Within r²SCAN, a neutral Ni vacancy in W2NiPt3 (Pmmn) (Ni-rich) is found to have a formation energy of 2.10 eV. A neutral N vacancy in Ti7Nb2N9 (Fm-3m) (N-rich) was studied in r²SCAN, where its formation energy equals 0.71 eV. Within r²SCAN, a neutral oxygen vacancy (V_O) in dimagnesium titanate (Pnma) (O-rich conditions) is found to have a formation energy of 6.49 eV. Within r²SCAN, a neutral selenium vacancy (V_Se) in NaCa3GeSe3 (I-43m) (Se-rich conditions) is found to have a formation energy of 4.80 eV. Within r²SCAN, a neutral Ho vacancy in HoIrSi (Pnma) (Ho-rich) is found to have a formation energy of 3.86 eV. Within r²SCAN, a neutral Zr vacancy in LiYZr15O30 (P1) (Zr-rich) is found to have a formation energy of 0.03 eV. A neutral O vacancy in LuY2CuO6 (P2/c) (O-rich) was studied in r²SCAN, where its formation energy equals 2.10 eV. A neutral tellurium vacancy (V_Te) in K9Hg5TlTe5 (P4_2/m) (Te-rich conditions) was studied in r2SCAN+rVV10, where its formation energy equals 3.08 eV. A neutral N vacancy in MnMoN2 (Pbcm) (N-rich) was studied in r²SCAN, where its formation energy equals 2.34 eV. A neutral niobium vacancy (V_Nb) in tetragonal Nb5Ge3 (Nb-rich conditions) was studied in r²SCAN, where its formation energy equals 2.24 eV. Within r2SCAN+U, a neutral tin vacancy (V_Sn) in K9Ni5Sn5O19 (P1) (Sn-rich conditions) is found to have a formation energy of 1.44 eV. A neutral O vacancy in Sr9Fe5WO21 (Cm) (O-rich) was studied in r2SCAN+U, where its formation energy equals 0.79 eV. A neutral gallium vacancy (V_Ga) in ordered NaGa0.5Al0.5O2 (P2/m) (Ga-rich conditions) was studied in r²SCAN, where its formation energy equals 9.55 eV. A neutral niobium vacancy (V_Nb) in SrNb8O14 (Pbam) (Nb-rich conditions) was studied in r²SCAN, where its formation energy equals 3.70 eV. Within HSE06, a neutral oxygen vacancy (V_O) in Mg4W3TeO16 (P2) (O-rich conditions) is found to have a formation energy of 2.24 eV. A neutral silicon vacancy (V_Si) in La4Si4O13 (P-1) (Si-rich conditions) was studied in r²SCAN, where its formation energy equals 1.41 eV. Within r²SCAN, a neutral oxygen vacancy (V_O) in Y4GaO6(AsO4) (Cc) (O-rich conditions) is found to have a formation energy of 2.56 eV. A neutral zinc vacancy (V_Zn) in K6Li5TlBa5Zn6GeF36 (Cm) (Zn-rich conditions) was studied in r²SCAN, where its formation energy equals 0.27 eV. A neutral tellurium vacancy (V_Te) in BaYCuTe3 (Cmcm) (Te-rich conditions) was studied in r2SCAN+rVV10, where its formation energy equals 3.42 eV. Within r²SCAN, a neutral Ge vacancy in Ga2Ge2AsTe (P-3m1) (Ge-rich) is found to have a formation energy of 2.52 eV. Within r2SCAN+rVV10, a neutral Mo vacancy in 2H-MoTe2 (P63/mmc) (Mo-rich) is found to have a formation energy of 3.92 eV. A neutral O vacancy in CuAl5O9 (P-3) (O-rich) was studied in r²SCAN, where its formation energy equals 2.30 eV. A neutral cobalt vacancy (V_Co) in WCoB (Pnma) (Co-rich conditions) was studied in r²SCAN, where its formation energy equals 2.17 eV. Within r²SCAN, a neutral gallium vacancy (V_Ga) in Ta8CoPt7Ga8 (F-43m) (Ga-rich conditions) is found to have a formation energy of 2.72 eV. Within r²SCAN, a neutral O vacancy in Lu7HfW11SbO48 (P1) (O-rich) is found to have a formation energy of 2.16 eV. A neutral platinum vacancy (V_Pt) in TiPt5Si (P4/mmm) (Pt-rich conditions) was studied in LDA, where its formation energy equals 1.85 eV. Within r²SCAN, a neutral oxygen vacancy (V_O) in ZrNbO4 (C2/m) (O-rich conditions) is found to have a formation energy of 5.98 eV. Within r²SCAN, a neutral Mg vacancy in Mg10AlSi8AsP20 (I-4) (Mg-rich) is found to have a formation energy of 4.02 eV. A neutral palladium vacancy (V_Pd) in HfPd3 (P6_3/mmc) (Pd-rich conditions) was studied in r²SCAN, where its formation energy equals 2.21 eV. Within r2SCAN+rVV10, a neutral sulfur vacancy (V_S) in Ca3CdS4 (Pm-3m) (S-rich conditions) is found to have a formation energy of 3.29 eV. A neutral zirconium vacancy (V_Zr) in Zr4Pd3CuPb4 (P-43m) (Zr-rich conditions) was studied in r²SCAN, where its formation energy equals 1.00 eV. A neutral bismuth vacancy (V_Bi) in CaBi2O4 (C2/m) (Bi-rich conditions) was studied in r2SCAN+rVV10, where its formation energy equals 5.53 eV.